DFT results

rev-vdW-DF2 gives tetragonal Ni$_2$FeAlC (#123) a net spin moment of 0.14 μB per atom. PET-OMat-S (machine-learned potential) predicts that MgZr3Sc3Sn (Pm) has a bulk modulus K of 73 GPa. AM05 gives F replacing O (site 2 of 4) in monoclinic CoBa$_2$Si$_2$O$_7$ (1 out of 28) a cell spin magnetic moment of 11 Bohr magnetons and a maximum spin magnetic moment on a single atom of 2.554 Bohr magnetons. TASK gives rhombohedral Al$_4$Ga$_2$As$_5$Sb (#146) a computed widest DOS gap near the Fermi level E$_F$ of 1.750 eV and a computed electronic gap between occupied and empty levels of 1.750 eV. SevenNet-0+D3(BJ) (machine-learned potential) predicts that HfP2O6Cl2 (P-3m1) has a volume per atom of 15.8 Å³/atom. r2SCAN predicts that a (110)-oriented cubic PtRhScMg surface (#216) (8.9 Å slab) (remark: doubtful) has an average DOS within approximately ±0.2 eV of the Fermi level of 0.354 states/eV per atom. PBEsol gives tetragonal TiSiC$_2$ (#115) (remark: doubtful: the gap is so narrow that the bands may be inverted) a harmonic mean of the directional hole effective masses of 0.740 m₀. HSE06 predicts that a (001)-oriented tetragonal InNa$_4$Br$_5$ surface (#87) (12.2 Å slab) has a computed smallest valence-to-conduction band gap at the same k-point of 4.155 eV. r2SCAN+SOC gives Ba substituting for Sr (3-fold site) in Sr5Pd2In (Fmmm) (1 in 20) (remark: doubtful: it includes the strain energy of another functional's geometry) a substitution energy E$_{sub}$ of 0.10 eV. SevenNet-l3i5 (machine-learned potential) predicts that a neutral missing O atom (site 2 of 4) in monoclinic ordered Mg$_{0.125}$Zn$_{0.875}$O (#5) (32-atom simulation cell, with respect to the elemental phases) has an energy of formation of 3.96 eV. PET-OMat-S (machine-learned potential) predicts that SrZnGa2Sn (Imm2) has a volume per atom of 23.6 Å³/atom. HSE12 predicts that the (110) surface of FeRhPd (P4/nmm) (5.7 Å film) has a computed E$_{gap}$ of 0.00 eV.